formula & system & method & remark & infrared intensity (per cell, field normal to the surface) [km/mol] \\
\hline
amorphous SiO2 with 4.1 OH per nm² & band of the bend of CH bonded to two C and Ru (mixed with the C-C stretch of CH bonded to two C and Ru; the highest in wavenumber of 3 such; 2 modes per cell) at the reacting site before the step O-H* + O-Ru(EtCp)* → (O)2Ru* + EtCpH (earlier: Ru(EtCp)(dmpd) binds at O-H and loses dmpd as Hdmpd; dmpd = 2,4-dimethylpentadienyl), 1.5 nm² cell & DFT (PBEsol) & not checked against measurements; one small patch, and a learned potential made the glass & 0.8 \\